Simulation summary

compound; symmetry; case; functional; remark; result
Nb2Pd; Fmmm; (100) surface, 9.0 Å film; HSE06; -; work function 3.82 eV
Zr3RuZn2(10-10) slab; P-3m1; 12.0 Å film; r2SCAN+SOC; doubtful: it includes the strain energy of another functional's geometry; E_surf 1.78 J/m²